Crystal  System  Method  Remark  Result
amorphous Ga-Zn oxide (Ga:Zn = 5:1)  Ga atom (bonded to 4 O at 1.81 to 1.86 Å) (the higher in coupling of 2 such), defect-free, quenched sample 6  LAK on r2SCAN geometries  such values missed their lab check; a learned potential made the glass; the sign means little, as η is near 1  C_Q (e²qQ/h) of ⁷¹Ga 14.2 MHz
SiH on Mo3Si(110) with Si termination and an F precoverage of 17.7 per nm²  periodic surface cell of 1.35 square nanometres  RPBE//rev-vdW-DF2  the same calculation in rev-vdW-DF2 missed its lab check on clean surfaces; the surface itself rearranges; the layer rearranges into a higher form than its reference, and a lower one may exist; an adsorbed state may be short-lived  energy of formation from SiH4(g) and H2(g) 1.94 eV; E_ads − E_ads(clean surface), positive if weaker 2.32 eV